At the RPBE level, a Ni substitutional (Ni_Fe) in bcc iron (remark: this method missed its lab check) shows an isotropic elastic dipole (positive for lattice expansion) of 3.9 eV.
At the GGA-PBEsol level, interstitial Ga in zinc-blende AlAs in F-43m (in the lowest form on its migration path) (remark: not checked against measurements) shows an elastic dipole P at charge +1, Fermi level at the valence band maximum, with Pij = P δij (positive for expansion of the host) of 6.6 eV.
According to r²SCAN, Be at an interstitial site (Be_i) in c-boron arsenide (in the lowest form on its migration path) (remark: not checked against measurements) has an elastic dipole P at charge +2, Fermi level at the valence band maximum, with Pij = P δij (positive for expansion of the host) of 6.3 eV.
At the HSE level, a substitutional N impurity at the Te site (N_Te) in zinc-blende ZnTe (in its lowest form at each charge) (remark: not checked against measurements) shows an elastic dipole P at charge -1, Fermi level at the valence band maximum, with Pij = P δij (positive for expansion of the host) of -14.8 eV.
At the HSE level, a substitutional Ti impurity at the Zn site (Ti_Zn) in zinc-blende ZnSe (in its lowest form at each charge) (remark: not checked against measurements) shows an elastic dipole P at charge +2, Fermi level at the valence band maximum, with Pij = P δij (positive for expansion of the host) of 5.6 eV.
At the DD-r2SCAN level, a Te substitutional (Te_Ge) in germanium-I (in its lowest form at each charge) shows an elastic dipole P at charge +2, Fermi level at the valence band maximum, with Pij = P δij (positive for expansion of the host) of 8.6 eV.
According to r²SCAN, Nb on Ti's site in rock-salt TiC in Fm-3m (remark: not checked against measurements) has an isotropic elastic dipole (positive for lattice expansion) of 4.0 eV.
According to RPBE, Hf on Co's site in Co in Fm-3m (remark: this method missed its lab check) has an isotropic elastic dipole (positive for lattice expansion) of 11.1 eV.